With HSE06+rVV10 on r2SCAN+rVV10 geometries, we obtain for one Cu atom on free-standing monolayer 1H-MoS2 with one S vacancy in the upper face, at 2% biaxial tension (where it lands from above, in a periodic sheet of 80 atoms) a highest filled level relative to the vacuum (on the atom's side) of -5.77 eV and a lowest empty level relative to the vacuum (on the atom's side) of -4.87 eV.

Calculations on one vanadium atom on a suspended hexagonal BN single layer with a four-atom nanopore centred on a missing B site, its three neighbours also missing (adsorption configuration, supercell of 68 atoms excluding the adatom) with HSE06+rVV10 on r2SCAN+rVV10 geometries yield a highest filled level relative to the vacuum (on the atom's side) of -3.98 eV and a lowest empty level relative to the vacuum (on the atom's side) of -2.32 eV.

With HSE06+rVV10 on r2SCAN+rVV10 geometries, we obtain for Ru adatom on free-standing h-BN monolayer with one 90°-rotated bond (Stone-Wales defect) (adatom arriving from the upper side, at its relaxed position, 72-atom periodic layer) (remark: the atom heals the defect) a highest filled level relative to the vacuum (on the atom's side) of -4.75 eV and a lowest empty level relative to the vacuum (on the atom's side) of -2.45 eV.

Calculations on lone nickel atom on a free-standing one-layer 1T-PtSe2 membrane with one missing Se atom in the top face (adatom arriving from the upper side, at its relaxed position, 47-atom periodic layer) with r2SCAN+rVV10 yield a highest filled level relative to the vacuum (on the atom's side) of -5.85 eV and a lowest empty level relative to the vacuum (on the atom's side) of -4.41 eV.

Calculations on one Ga atom on free-standing monolayer 1H-WSe2 with a vacancy of one W and all its six Se neighbours (where it lands, in a periodic sheet of 74 atoms) with HSE06+rVV10 on r2SCAN+rVV10 geometries (remark: the spin state depends on the k-mesh) yield a highest filled level relative to the vacuum (on the atom's side) of -5.50 eV and a lowest empty level relative to the vacuum (on the atom's side) of -5.04 eV.

Calculations on one Hf atom on a substrate-free 1H-MoS2 single layer with an isolated S vacancy in the upper atomic plane of S (adatom arriving from the upper side, at its relaxed position, 80-atom periodic layer) with r2SCAN+rVV10 yield a highest filled level relative to the vacuum (on the atom's side) of -5.56 eV and a lowest empty level relative to the vacuum (on the atom's side) of -4.05 eV.

Calculations on Ga adatom on a free-standing 1H-MoSe2 monolayer with a V_Se2 column vacancy (top and bottom Se of the same column missing) (adsorption configuration, supercell of 79 atoms excluding the adatom) with HSE06+rVV10 on r2SCAN+rVV10 geometries yield a highest filled level relative to the vacuum (on the atom's side) of -5.34 eV and a lowest empty level relative to the vacuum (on the atom's side) of -4.27 eV.

With HSE06+rVV10 on r2SCAN+rVV10 geometries, we obtain for lone Zr atom on a substrate-free pristine 1T-SnS2 single layer (adsorption configuration, supercell of 48 atoms excluding the adatom) (remark: the spin state depends on the k-mesh) a highest filled level relative to the vacuum (on the atom's side) of -4.92 eV and a lowest empty level relative to the vacuum (on the atom's side) of -4.63 eV.